Simulation summary

DFT (r2SCAN) gives a Zn atom (bonded to 4 O; 3.73 Å from the defect) at an O vacancy holding one H (charge +1; as H on metal; the missing O was bonded to 2 In and 1 Ga; nearest metals Ga at 1.9 Å, In at 2.1 Å, In at 2.5 Å, Ga at 3.3 Å and In at 3.7 Å) in amorphous InGaZnO4 with a low mass density of 4.75 g cm⁻³ (remark: not checked against measurements; a learned potential made the glass; without the cell's charged background, about 0.2 eV higher per unit of positive charge; with the core hole its sign may differ) an initial-state Zn 1s binding-energy shift (relative to its element's mean in the defect-free film) of -0.04 eV and an initial-state Zn 1s binding-energy shift (relative to the same atom without the defect) of 0.16 eV.